Calculated properties

## Al2MgO6Sn (space group P-3m1), biaxially strained by -2% in the (0001) plane
vdW-DF2 results
ΔE vs. the undeformed cell: 9.137 meV atom⁻¹
mean biaxial stress (tension positive): -6.153 GPa

## InGaPSb (space group Pmm2), -1% biaxial strain in the (001) plane
DFT (PBEsol) results
ΔE vs. the undeformed cell: 1.550 meV atom⁻¹
mean biaxial stress (tension positive): -0.892 GPa

## GeO8Si3 (space group C2/m), biaxially strained by +1% in the (100) plane
rigid-ion Morse (force field) results
ΔE vs. the undeformed cell: 3.172 meV atom⁻¹
mean biaxial stress (tension positive): 5.821 GPa

## AlAsInP (space group R3m), biaxially strained by +1% in the (10-10) plane
PET-MAD-S 1.6 (machine-learned potential) results
ΔE vs. the undeformed cell: 1.831 meV atom⁻¹
mean biaxial stress (tension positive): 1.215 GPa

## WMo2 (space group P-3m1), +1% biaxial strain in the (0001) plane
PET-MAD-S 1.6 (machine-learned potential) results
ΔE vs. the undeformed cell: 3.694 meV atom⁻¹
mean biaxial stress (tension positive): 3.720 GPa

## Ba2TiSnO6 (space group P4/mmm), +3% biaxial strain in the (001) plane
DFT (PBEsol) results
ΔE vs. the undeformed cell: 21.99 meV atom⁻¹
mean biaxial stress (tension positive): 8.425 GPa

## yttrium hexaboride (space group Pm-3m), biaxially strained by +2.25% in the (111) plane, cell otherwise fixed
CHGNet 0.3.0 (machine-learned potential) results
ΔE vs. the undeformed cell: 11.10 meV atom⁻¹
mean biaxial stress (tension positive): 7.981 GPa

## GeN8Si5 (space group Cc), under uniaxial strain of -2.4% in the [100] direction, other dimensions fixed
GFN1-xTB (tight binding) results
ΔE vs. the undeformed cell: 5.972 meV atom⁻¹
uniaxial stress (tension positive): -6.913 GPa

## GaGe2SbTe5 (space group P3m1), biaxially strained by +1.5% in the (0001) plane
DFT-LDA results
ΔE vs. the undeformed cell: 2.447 meV atom⁻¹
mean biaxial stress (tension positive): 1.001 GPa

## Al3GaP4 (space group P-43m), +1.5% uniaxial strain along [001]
PET-OMat-S (machine-learned potential) results
ΔE vs. the undeformed cell: 1.408 meV atom⁻¹
uniaxial stress (tension positive): 1.411 GPa

## CoNi2Si6 (space group I4/mmm), +2% [100] uniaxial strain
GFN1-xTB (tight binding) results
ΔE vs. the undeformed cell: 1.705 meV atom⁻¹
uniaxial stress (tension positive): 1.826 GPa

## GePd6Si2 (space group P-6), biaxially strained by +1.5% in the (0001) plane
DFT (PBE) results
ΔE vs. the undeformed cell: 2.300 meV atom⁻¹
mean biaxial stress (tension positive): 1.520 GPa

## α-gallium mononitride, -1% [0001] uniaxial strain
Stillinger-Weber (force field) results
ΔE vs. the undeformed cell: 1.102 meV atom⁻¹
uniaxial stress (tension positive): -3.057 GPa

## rhombohedral barium metatitanate (space group R3m), biaxially strained by +3% in the (0001) plane
DFT (PBEsol) results
ΔE vs. the undeformed cell: 20.36 meV atom⁻¹
mean biaxial stress (tension positive): 8.118 GPa

## Ba2O6TiZr (space group P4/mmm), biaxially strained by +2.4% in the (001) plane
r²SCAN+SOC results
ΔE vs. the undeformed cell: 16.43 meV atom⁻¹
mean biaxial stress (tension positive): 7.573 GPa

## HfO4Sn (space group Cmmm), under +3% shear between [010] and [001]
PET-OMat-S (machine-learned potential) results
ΔE vs. the undeformed cell: 3.165 meV atom⁻¹
shear stress σ_s: 2.652 GPa

## Ti3PtSi4 (space group Pm), -0.75% biaxial strain in the (010) plane
PET-OMAD-S (machine-learned potential) results
ΔE vs. the undeformed cell: 0.663 meV atom⁻¹
mean biaxial stress (tension positive): -0.469 GPa

## CO4Sn (space group Cc), biaxially strained by +1% in the (001) plane
DFT (PBEsol) results
ΔE vs. the undeformed cell: 0.515 meV atom⁻¹
mean biaxial stress (tension positive): 1.047 GPa

## CdZn3O4 (space group Pm), +3% biaxial strain in the (001) plane
r2SCAN meta-GGA results
remark: doubtful: it includes the strain energy of another functional's geometry
ΔE vs. the undeformed cell: 25.85 meV atom⁻¹

## Ge2HfO8Si (space group Pm), biaxially strained by +1.6% in the (001) plane
DFT-LDA results
remark: doubtful: it includes the strain energy of another functional's geometry
ΔE vs. the undeformed cell: 8.175 meV atom⁻¹

## InS2Se2Ta (space group Pm), biaxially strained by +1% in the (100) plane, cell otherwise fixed
PBE+D3(BJ) results
ΔE vs. the undeformed cell: 1.337 meV atom⁻¹
mean biaxial stress (tension positive): 0.973 GPa

## InO6Sr2Ta (space group C2/m), biaxially strained by +3% in the (100) plane
DFT (PBEsol) results
ΔE vs. the undeformed cell: 21.27 meV atom⁻¹
mean biaxial stress (tension positive): 8.249 GPa

## Na3Cl2Br (space group P-6m2), +3% biaxial strain in the (0001) plane
SevenNet-0 (machine-learned potential) results
ΔE vs. the undeformed cell: 6.244 meV atom⁻¹
mean biaxial stress (tension positive): 1.293 GPa

## O3Sn2Zn (space group C2/m), biaxially strained by +2% in the (001) plane
DFT (PBEsol) results
ΔE vs. the undeformed cell: 5.900 meV atom⁻¹
mean biaxial stress (tension positive): 3.006 GPa

## MoSe4Sn, freestanding sheet, uniaxially strained in-plane by +2.4%, normal to a shortest lattice vector, remaining dimensions unchanged
DFT-LDA results
remark: doubtful
ΔE vs. the undeformed cell: 4.148 meV atom⁻¹

## tetragonal lead(II) titanate, biaxially strained by +0.8% in the (001) plane
DFT (PBEsol) results
ΔE vs. the undeformed cell: 0.848 meV atom⁻¹
mean biaxial stress (tension positive): 1.284 GPa

## AsCaNaO4 (space group Pnma), biaxially strained by +4.5% in the (001) plane, cell otherwise fixed
PET-OMat-S (machine-learned potential) results
ΔE vs. the undeformed cell: 23.89 meV atom⁻¹
mean biaxial stress (tension positive): 5.168 GPa

## Al3Cu4PtRu4 (space group Cm), biaxially strained by -2% in the (001) plane
MACE-MPA-0 (machine-learned potential) results
ΔE vs. the undeformed cell: 9.858 meV atom⁻¹
mean biaxial stress (tension positive): -6.148 GPa

## Cl5INa6 (space group Cmmm), biaxially strained by +1.5% in the (001) plane
DFT (PBEsol) results
ΔE vs. the undeformed cell: 1.186 meV atom⁻¹
mean biaxial stress (tension positive): 0.760 GPa

## HfSiO4 (space group I-4m2), +1.5% biaxial strain in the (001) plane
SevenNet-l3i5 (machine-learned potential) results
ΔE vs. the undeformed cell: 4.489 meV atom⁻¹
mean biaxial stress (tension positive): 4.104 GPa

## MoW (space group Cmmm), biaxially strained by +1.6% in the (100) plane
r2SCAN meta-GGA results
remark: doubtful
ΔE vs. the undeformed cell: 13.54 meV atom⁻¹

## In2Ga2Se3Te (space group P3m1), +2.25% shear strain between [11-20] and [1-100]
PET-OMat-S+D3(BJ) (machine-learned potential) results
ΔE vs. the undeformed cell: 0.900 meV atom⁻¹
shear stress σ_s: 0.472 GPa